First-principles data

When AlGa2Mn2 [#65] is calculated with DFT (r2SCAN), the density of states within about 0.2 eV of the Fermi level is 0.484 states/eV per atom, the spin polarisation near the Fermi level is -23.32 % and the largest spin moment on one atom is 3.301 μB.

When Pd3Ni3Sn2 [Pmm2] is calculated with DFT (PBEsol), the density of states within about 0.2 eV of the Fermi level is 0.552 states/eV per atom.

We ran BLYP on FeCoPdAu [Pmmm] (on the lattice of FeCoPdNi) and found that its density of states within about 0.2 eV of the Fermi level is 0.827 states/eV per atom, its mean Fermi velocity is 3.395 10⁵ m/s, its spin polarisation near the Fermi level is -69.21 % and its largest spin moment on one atom is 2.739 μB.

We ran PBEsol+SOC on fcc palladium and found that its density of states within about 0.2 eV of the Fermi level is 2.171 states/eV per atom and its mean Fermi velocity is 2.747 10⁵ m/s.

When Ba2TiNbO6 [P4/mmm] is calculated with DFT (r2SCAN), the density of states within about 0.2 eV of the Fermi level is 0.201 states/eV per atom.

When Co2CuNi [#139] is calculated with SCAN, the density of states within about 0.2 eV of the Fermi level is 0.885 states/eV per atom, the mean Fermi velocity is 3.345 10⁵ m/s, the spin polarisation near the Fermi level is -67.93 % and the largest spin moment on one atom is 1.926 μB.

When MnNbSi [#189] is calculated with DFT (PBEsol), the density of states within about 0.2 eV of the Fermi level is 0.676 states/eV per atom, the spin polarisation near the Fermi level is 40.62 % and the largest spin moment on one atom is 0.681 μB.

When AlBaGe [#187] (+0.75% (0001) biaxial strain) is calculated with DFT (PBE), the density of states within about 0.2 eV of the Fermi level is 0.552 states/eV per atom, the mean Fermi velocity is 4.566 10⁵ m/s, the energy relative to the unstrained cell is 1.080 meV/atom and the mean in-plane stress, positive in tension is 0.823 GPa.

When CaCu2PbSe4 [I-4] is calculated with DFT (PBEsol) (remark: doubtful), the density of states within about 0.2 eV of the Fermi level is 0.351 states/eV per atom.

When InLaPd2 [#194] (pressure: 2 GPa) is calculated with DFT (r2SCAN) (remark: doubtful: the average over energy may be far from the value at the Fermi level itself, and can even change the other way), the density of states within about 0.2 eV of the Fermi level is 0.505 states/eV per atom.

We ran DFT (PBEsol) on Ge3Sn [#156] and found that its density of states within about 0.2 eV of the Fermi level is 0.104 states/eV per atom.

When Co2NiRu [#65] is calculated with revTPSS, the density of states within about 0.2 eV of the Fermi level is 1.326 states/eV per atom, the mean Fermi velocity is 2.917 10⁵ m/s, the spin polarisation near the Fermi level is -27.45 % and the largest spin moment on one atom is 1.441 μB.

When SSeSn2Te2 [#6] is calculated with PW91, the density of states within about 0.2 eV of the Fermi level is 0.366 states/eV per atom.

When Au3InGa2C3 [P-62m] (on the lattice of Tl3InGa2C3) is calculated with DFT (PBEsol) (remark: doubtful), the density of states within about 0.2 eV of the Fermi level is 0.364 states/eV per atom.

We ran DFT (r2SCAN) on LuCoGa5 [P4/mmm] and found that its density of states within about 0.2 eV of the Fermi level is 0.268 states/eV per atom.

When manganese monosilicide [#221] is calculated with optB88-vdW, the density of states within about 0.2 eV of the Fermi level is 0.971 states/eV per atom and the mean Fermi velocity is 3.992 10⁵ m/s.

We ran DFT (PBEsol) on Si2GeSn [P-6m2] (+2.4% biaxial strain in the (0001) plane) and found that its density of states within about 0.2 eV of the Fermi level is 0.138 states/eV per atom, its energy relative to the unstrained cell is 12.65 meV/atom and its mean in-plane stress, positive in tension is 3.434 GPa.

When zirconium diselenide [#225] is calculated with LAK, the density of states within about 0.2 eV of the Fermi level is 0.286 states/eV per atom and the mean Fermi velocity is 2.515 10⁵ m/s.

We ran DFT (r2SCAN) on AgTh2 [#140] (remark: doubtful) and found that its density of states within about 0.2 eV of the Fermi level is 1.178 states/eV per atom.

We ran PBE+SOC on HfSeN2S [I-4m2] and found that its density of states within about 0.2 eV of the Fermi level is 0.539 states/eV per atom.

We ran optB86b-vdW on Mo3Nb2 [#12] (uniaxially strained by +2% along [100]) and found that its density of states within about 0.2 eV of the Fermi level is 0.573 states/eV per atom.

When iridium [#194] is calculated with PW91, the density of states within about 0.2 eV of the Fermi level is 1.081 states/eV per atom and the mean Fermi velocity is 5.400 10⁵ m/s.

When Mo2RuSi6 [#164] (pressure: 3 GPa) is calculated with rSCAN, the density of states within about 0.2 eV of the Fermi level is 0.503 states/eV per atom.

We ran DFT (PBE) on CoCuFe [#156] (with the lattice vectors of FeCoPt) and found that its density of states within about 0.2 eV of the Fermi level is 1.182 states/eV per atom, its mean Fermi velocity is 2.194 10⁵ m/s, its spin polarisation near the Fermi level is -69.80 % and its largest spin moment on one atom is 2.609 μB.